First-principles data

According to B3LYP-D4/C-PCM, the aqueous cleavage of the Si-H bond of Si(OH)-H on an edge of a ten-atom cage cut from silicon and capped with H, as on a (100) face (a cluster model of silicon) by F⁻ (1 M etchant, 3 more waters treated explicitly, associative channel) (remark: this method missed its lab check) has a free energy difference at 25 °C between the two points that fix the ωB97M-V barrier (upper minus lower) of 98.0 kJ mol⁻¹.
At the r²SCAN+rVV10 level, a freestanding (112)-oriented tetragonal HfO2 (P42/nmc) thin film with a thickness of 5 cation layers (indices in the a, b, c = 3.6, 3.6, 5.2 Å setting, adsorbate-free, no symmetry breaking allowed) (remark: the same calculation in HSE06 missed its lab check; keeps its phase only while its symmetry is held; the k-mesh can miss a band edge) shows an IP (bulk VBM, average of both sides) of 6.70 eV.
At the rev-vdW-DF2 level, IrCl3(ad) + SiH3(ad) → IrCl2(ad) + SiH3Cl(ad) on IrSi(011) (Si termination, b < a < c) (remark: this method puts whole depositions too far uphill; a bond is so stretched that an adsorbate may be little more than its pieces) shows a ΔE_r (each adsorbed species calculated separately) of 0.68 eV.
According to RPBE//rev-vdW-DF2, CH3CCH on the Co/Si-terminated (110) surface of CoSi2 (remark: the same calculation in rev-vdW-DF2 missed its lab check on binding energies) has an adsorption free energy in the harmonic approximation at 200 °C and 10 Pa of -0.32 eV, an adsorption free energy in the harmonic approximation at 300 °C and 10 Pa of -0.05 eV and an adsorption free energy in the harmonic approximation at 400 °C and 10 Pa of 0.23 eV.
At the r²SCAN-D4//ωB97X-D3(BJ) level, gaseous ZrOI2 (name: diiodooxozirconium) (remark: not checked against measurements; probably a little low, as the bonds to iodine come out too short) shows an EA_v of 2.11 eV and a VDE of the anion of 2.35 eV.
At the transition-state theory on ωB97M-V//r²SCAN+rVV10 level, the reaction N-H* + MoO2Cl2 → N-MoO2Cl* + HCl at a full inhibitor layer of acetic acid (bound by AcOH + NH2* → C2H3O2* + NH3; 4.3 per nm²) on amorphous Si3N4 surface with 4.3 NH2 nm⁻² and 4.3 NH nm⁻² (10 Pa gas pressure, 1.16 nm² cell) (remark: not checked against measurements; its edge-sharing tetrahedra may be unusually reactive; one patch of a glass that a learned potential made; the slab has a lower form; with estimated vibrations) shows an E_a(from adsorbed state, 400 °C) in the Arrhenius rate law of 1.62 eV, a common logarithm of the forward reaction rate coefficient (per second, from the adsorbed state) at 400 °C of 1.1, a log10 k_r (reverse reaction, k_r in s⁻¹) at 400 °C of 6.6, an Arrhenius activation energy for desorption of the gaseous product at 400 °C of 0.32 eV, a base-10 logarithm of the product desorption rate constant in s⁻¹ at 400 °C of 12.6 and a log10 of the reaction probability at 400 °C of -8.1.
According to ωB97M-V/C-PCM//B3LYP-D4, the aqueous cleavage of the Si-O bond of SiF-O at a corner of the cage Si4O6, whose other corners bear H (a cluster model of SiO2) by H3PO4 (3 further explicit waters, etchant at 1 mol/L, an alternative to the lowest path found, associative path) (remark: this method missed its lab check) has an overall free-energy barrier ΔG‡ (25 °C, largest climb from the reactants or any earlier minimum) of 44.3 kJ mol⁻¹.
According to DFT-HSE06, iron on the zinc site in ZnInGaO4 (R3m) (ordered structure, charge state +1, 5 unpaired electrons) (remark: its small supercell probably lowers the symmetry) has a nearest-neighbor Fe–O distance (3 O atoms) of 1.92 Å, a Fe–O stretching force constant for the 3 nearest O neighbors of 8.9 eV/Å², an interatomic distance r(Fe–O) to the 4th closest O atom of 1.92 Å, a Fe–O stretching force constant for the 4th nearest O atom of 7.4 eV/Å², an interatomic distance r(Fe–O) to the 5th closest O atom of 2.40 Å and a Fe–O stretching force constant for the 5th nearest O atom of -1.6 eV/Å².
According to CCSD(T)//ωB97X-D3(BJ), gaseous GaH2Et (name: ethyldihydridogallium) has a vertical ionization energy of 9.87 eV.
According to LAK on r²SCAN geometries, an O atom (bonded to 2 In, 1 Ga and 1 Zn; 2.94 Å from the defect) at an O vacancy holding one H (charge +1; as H on metal; the missing O was bonded to 1 In, 1 Ga and 2 Zn; nearest metals Ga at 1.8 Å, Zn at 1.9 Å, In at 2.4 Å, Zn at 2.6 Å and Ga at 3.6 Å) in a-In–Ga–Zn–O with cation ratio In:Ga:Zn = 1:3:2 (remark: such values missed their lab check; a learned potential made the glass; the sign means little, as η is near 1) has a ¹⁷O quadrupole coupling constant (C_Q) of -2.82 MHz.
According to scalar-relativistic Hartree-Fock, the Co–Rh pair (neutral atoms, isolated) (lowest state found, referenced to the free atoms) (remark: not checked against measurements) has an E_int at R = 0.3 Å of 7808.6 eV, an E_int at R = 0.35 Å of 5246.3 eV, an E_int at R = 0.4 Å of 3639.5 eV, an E_int at R = 0.45 Å of 2600.4 eV, an E_int at R = 0.5 Å of 1911.9 eV and an E_int at R = 0.6 Å of 1019.6 eV.
At the RPBE//rev-vdW-DF2 level, the reaction AlH2(N(CH3)3)* → AlH(N(CH3)3)* + H* on Al-terminated γ-TiAl(110) shows an activation energy (E_a) relative to the adsorbed reactant state of 0.26 eV.
At the HSE06-D3(BJ)//r²SCAN+rVV10 level, the etch step (*Si)(*SiH)2SiCl + H2O(g) → (*Si)(*SiH)SiCl(OH) + *SiH2 (H2O breaking the Si-Si chain bond) on H-covered Si(110) with one adatom bound to each topmost Si (in-plane cell area of 1.25 nm²) (remark: its k-points omit Γ, so the gap may be too wide) shows a theoretical HOMO–LUMO gap of the thin slab before the step, including surface states of 2.51 eV, a slab HOMO energy vs. vacuum before the reaction step of -5.71 eV, a lowest unoccupied orbital energy of the initial slab on the absolute vacuum scale of -3.20 eV, a theoretical HOMO–LUMO gap of the thin slab at the transition state, including surface states of 2.42 eV and a theoretical E_gap (thin slab, incl. surface states, products adsorbed) of 2.48 eV.
At the DFT (LDA) level, polar Pca2₁ Hf0.5Zr0.5O2 containing Co on 6.25% of cation sites together with compensating O-site vacancies on 3.12% of O sites (cell and ions relaxed to zero stress, single Hf15Zr15Co2O62 SQS cell) (remark: not checked against measurements) shows a unit-cell dimension a of 5.172 Å, a b-axis lattice parameter of 4.993 Å and a c-axis length of 5.026 Å.
At the r²SCAN+rVV10 level, the reaction N(surface) + 1/2 O2(g) → O(surface) + 1/2 N2(g) on initially bare cubic TaN(100), after replacing 7.8 N per nm² by O (cell area 0.77 nm²) (remark: not checked against measurements; a rebuilt layer, which a real surface needn't reach; the starting surface has a lower form) shows an integral reaction energy at this coverage, averaged from zero coverage of -2.65 eV.
According to ωB97M-V/SMD//B3LYP-D4 with no outer waters, the aqueous conversion of [Mn(C4H4O6)(H2O)3] (octahedral, sextet, ligand bound by 1 alcohol OH and 2 carboxyl O, protonated at alcohol O and coordinated alcohol O) to [Mn(C4H4O6)(H2O)4] (octahedral, sextet, ligand bound by 2 carboxyl O, protonated at alcohol O ×2) (balanced by liquid water; ligand, in any protonation state: L-tartrate) (remark: not checked against measurements) has a standard Gibbs energy change (ΔG°, 25 °C) of 6.9 kJ mol⁻¹.
At the DFT-r2SCAN level, Heusler ScCu2In (Fm-3m) (remark: not checked against measurements) shows a Sharvin conductance per unit area through the (001) plane of 0.532 ×10¹⁵ S/m², a Sharvin conductance per unit area through the (110) plane of 0.543 ×10¹⁵ S/m², a Sharvin conductance per unit area through the (111) plane of 0.580 ×10¹⁵ S/m² and an average Sharvin conductance per unit area over all plane orientations of 0.554 ×10¹⁵ S/m².
According to optB88-vdW//r²SCAN+rVV10, the reaction O-H* + Ru(dmpd)2 → O-Ru(dmpd)* + Hdmpd (Ru(dmpd)2 = bis(2,4-dimethylpentadienyl)ruthenium) at a full inhibitor layer of bis(dimethylamino)dimethylsilane (bound by SiMe2(NMe2)2 + H* → SiC4H12N* + C2H7N; 2.1 per nm²) on a-SiO2 slab with 4.1 surface OH per nm² (supercell area of 1.45 nm²) (remark: not checked against measurements; from a constrained structure, not a true saddle; one patch of a glass that a learned potential made; the slab has a lower form) has a transition-state energy referenced to the reactants at infinite separation of 0.61 eV, a reaction barrier from the adsorbed state of 1.81 eV and a shift of the transition-state energy by the inhibitor, inhibited less uninhibited surface, each at its best site of 0.88 eV.
At the r²SCAN+rVV10 level, one Ne atom in non-crystalline Al2O3 (remark: not checked against measurements; a learned potential made the glass) shows an activation energy for permeation, from the gas phase to the top of the easiest path through the glass (median of 5 cells) of 2.83 eV, a permeation barrier including zero-point energy, from the gas phase to the top of the easiest path through the glass (median over 5 cells) of 2.88 eV, a median E_a for diffusion (highest transition state on the easiest route through the glass vs. the most stable site, n = 5 cells) of 2.62 eV and a diffusion activation barrier E_D with zero-point vibrational energy (deepest well to the highest point on the easiest path through the amorphous matrix, median for 5 cells) of 2.64 eV.
At the LAK on r²SCAN geometries level, a Ga atom (bonded to 5 O; to 6 O without the defect; 2.83 Å from the defect) at interstitial H (charge -1; as H on metal; nearest metals Ga at 1.8 Å, In at 2.0 Å, Zn at 2.4 Å, In at 2.5 Å and Ga at 2.8 Å) in a-In–Ga–Zn–O with cation ratio In:Ga:Zn = 3:2:1 (remark: such values missed their lab check; a learned potential made the glass; usually not the lowest form at this charge; includes a lasting rearrangement of the glass) shows a C_Q(⁷¹Ga) of 17.3 MHz.
At the DFT (LDA) level, a two-quintuple-layer α-In2Se3 slab with stacking sequence AcBbA-BcCaB and both tetrahedral sides adjoining the van der Waals gap (stacking written from the bottom layer up, anion sites capitalized, field-effect doping with two symmetric gates, 300 K electronic temperature, no relaxation upon doping, top vacuum referenced to bottom vacuum, both extrapolated to the midpoint between the two surface atomic planes) (remark: the same calculation in r2SCAN+rVV10 missed its lab check) shows an electrostatic potential jump at a sheet hole density of 3×10¹³ cm⁻² of -0.6 mV, an electrostatic potential jump at a sheet hole density of 1×10¹³ cm⁻² of -3.2 mV, an electrostatic potential jump at a sheet hole density of 0.3×10¹³ cm⁻² of -7.6 mV, an electrostatic potential jump in the absence of free carriers of -13.9 mV, a ΔV at n_e = 0.3×10¹³ cm⁻² of -15.2 mV and a ΔV at n_e = 1×10¹³ cm⁻² of -17.8 mV.
According to CCSD(T)//ωB97X-D3(BJ), the gas-phase dissociative electron attachment e⁻ + AlCl3 → AlCl2⁻ + Cl (remark: not checked against measurements) has a reaction threshold energy from thermochemistry at 0 K of 2.62 eV.
At the B2GP-PLYP-D3(BJ)//ωB97X-D3(BJ) level, gaseous SnCl3(OMe) (name: trichloro(methoxo)tin) (remark: not checked against measurements) shows a vertical ionization energy of 10.96 eV, an adiabatic ionisation energy of 10.06 eV, an EA_v of 0.96 eV, an adiabatic electron affinity (AEA) of 2.23 eV and a VDE of the anion of 3.43 eV.
At the r²SCAN-D4//ωB97X-D3(BJ) level, gaseous SbCl3(OH2) (name: aquatrichloroantimony) (remark: not checked against measurements) shows a vertical ionization energy of 9.99 eV, an adiabatic ionisation energy of 9.51 eV, an EA_v of 0.32 eV, an EA_ad (anion is a loosely bound fragment complex) of 1.98 eV and a vertical electron detachment energy of the weakly bound anionic fragment complex of 3.86 eV.
According to HSE06 on r²SCAN geometries, a Zn atom (bonded to 4 O at 1.94 to 2.21 Å) in amorphous Ga-Zn oxide (Ga:Zn = 1:1) (defect-free, quenched sample 1) (remark: such values missed their lab check; a learned potential made the glass) has a zinc-67 quadrupolar coupling C_Q of 29.6 MHz.
At the transition-state theory on RPBE with r²SCAN+rVV10's prefactor level, a single Mo adatom on 3% biaxially tensile-strained Ta(110) (remark: not checked against measurements) shows a hopping rate per path in the easiest direction at 25 °C of 4.4 s⁻¹, a hopping rate per path in the easiest direction at 100 °C of 1100 s⁻¹, a hopping rate per path in the easiest direction at 250 °C of 610000 s⁻¹ and a hopping rate per path in the easiest direction at 400 °C of 2e+07 s⁻¹.
At the DFT-r2SCAN level, SnO2 (space group P42/mnm) with 3.12% of the Sn atoms replaced by Ta (8.6×10²⁰ cm⁻³) (periodic dopants in the neutral charge state, lattice vectors of the r2SCAN-relaxed undoped host, spin-orbit effects omitted) (remark: not checked against measurements) shows an E_F − E_C (rigid-band approximation, undoped host at the same electron concentration) of 1.115 eV and a Fermi-level DOS of the undoped crystal in the rigid-band approximation (RBA) at the same electron density n of 1.5e+21 per eV per cm³.
According to DFT-PBEsol, rock-salt YSb (Fm-3m) (r2SCAN structure) (remark: without dispersion, so weakly bound layers or chains may lie too far apart) has a Sharvin conductance per unit area through the (001) plane of 0.130 ×10¹⁵ S/m², a Sharvin conductance per unit area through the (110) plane of 0.134 ×10¹⁵ S/m² and a Sharvin conductance per unit area through the (111) plane of 0.137 ×10¹⁵ S/m².
At the unimolecular rate theory on ωB97M(2)//PBE0-D3(BJ) level, gaseous Mo(N(CH3)2)4 (10 Pa in N2 diluent (100 Pa)) (remark: the same calculation in ωB97M-V missed its lab check on main-group rates) shows an upper bound on the total one-step unimolecular decomposition rate constant, as log10(k/s⁻¹), at 100 °C of -4.6, an upper bound on the total one-step unimolecular decomposition rate constant, as log10(k/s⁻¹), at 200 °C of 0.7, an upper bound on the total one-step unimolecular decomposition rate constant, as log10(k/s⁻¹), at 300 °C of 4.1, an upper bound on the total one-step unimolecular decomposition rate constant, as log10(k/s⁻¹), at 400 °C of 6.2 and a lower bound on decomposition temperature T_dec, defined by a total one-step unimolecular rate of 0.01 s⁻¹ of 145 °C.
At the DFT-HSE06 level, molybdenum on the titanium site in rutile TiO2 (P42/mnm) (remark: less sure for a partly filled d or f shell; a charge may not be stable; the host's gap is unsure) shows a donor level (0/+1) above E_v of 2.54 eV, a donor level (0/+1) below E_c of 0.87 eV, an acceptor level (−1/0) above E_v of 2.78 eV and an acceptor level (−1/0) below E_c of 0.62 eV.
According to B2GP-PLYP-D3(BJ)//ωB97X-D3(BJ), the gas-phase dissociation allyl → C2H3 + CH2 (parent molecule: allyl radical) (remark: not checked against measurements) has a BDE at 0 K of 5.26 eV.
At the TASK level, HfOsSi (P-62m) (remark: not checked against measurements; the lattice has imaginary phonons at 295 K in one or more functionals) shows an A_FS (sum of spin-up and spin-down) of 20.3 Å⁻², a Fermi velocity averaged over the Fermi surface of 6.23 ×10⁵ m/s and a Fermi-level DOS per atom of 0.357 states/(eV atom).